DFT results

Crystal	Symmetry	Case	Theory	Electronic density of states near the Fermi level (within about 0.2 eV) [states/eV per atom]
(110)-oriented Nb₅Ru₃ surface	P4/mmm, #123	11.2 Å film	r²SCAN+SOC	0.902